With AM05, we obtain for YZnPO in P4/nmm a formation energy of -1.9 eV/atom.
Calculations on MgCd2Zn2Te5 in R3m with r2SCAN yield a mean electron effective mass of 0.12 m_e.
With r2SCAN, we obtain for Ba$_{2}$TaNbO$_{6}$ in Fm$\bar{3}$m a calculated band gap of 0.0 eV.
With Hartree-Fock, we obtain for CsK$_{2}$InCl$_{6}$ in R$\bar{3}$ an elastic constant C44 of 5.90 GPa, a highest zone-centre vibration of the computed cell of 276.3 cm⁻¹, an energy of mixing from K3InCl6 and Cs3InCl6 in the R-3 structure of 11.18 meV/atom, a Poisson's ratio (Hill average) of 0.300, a longitudinal speed of sound in a polycrystal of 3.000 km/s and a transverse speed of sound in a polycrystal of 1.602 km/s.
With PBEsol, we obtain for Zr$_{6}$NiGa$_{2}$ in P$\bar{6}$2m (at 4 GPa) a volume of 19 Å³/atom.
With optB88-vdW, we obtain for Y$_{6}$SbAs$_{3}$Se$_{2}$ in C2 (remark: doubtful: it includes the strain energy of another functional's geometry) an energy of mixing from Y3Sb2Se and Y3As2Se in the Immm structure of 10.32 meV/atom.
Calculations on WAl in P6$_{3}$/mmc (on the lattice of TaAl) with PBEsol yield a calculated band gap of 0.0 eV.
Calculations on CsLiSe in P-6m2 with PET-OMAD-S (machine-learned potential) yield a lowest optical phonon at the zone centre (negative if imaginary) of 73.83 cm⁻¹.
Calculations on Na$_{6}$AgAuO$_{2}$ in P$\bar{6}$m2 with HSE06 yield a volume of 24 Å³/atom.
Calculations on Mg$_{2}$HgZn$_{2}$Te$_{5}$ in R3m with AM05 yield a mean electron effective mass of 0.10 m_e.
Calculations on Cs$_{2}$Ga$_{2}$As$_{2}$O in C2/m (+6.75% shear strain between [100] and [010]) with LDA yield a calculated smallest direct gap of 1.018 eV.
Calculations on Ga$_{2}$PN in P4/mmm with RPA@r²SCAN (remark: doubtful: the cell and its end members may not have kept one structure) yield an energy of mixing from GaN and GaP in the Fm-3m structure of 437.5 meV/atom.